{"formula": "Ge in place of Al at the Σ = 5 (310) symmetric tilt grain boundary (tilt axis [001]) in θ-CuAl2", "case": "solute on the roomiest Al site, 0.91 nm² of boundary per solute atom", "xc": "r2SCAN", "remark": "not checked against measurements", "energy of the segregated solute minus that of the solute on a substitutional site in bulk CuAl2 [eV]": -0.05}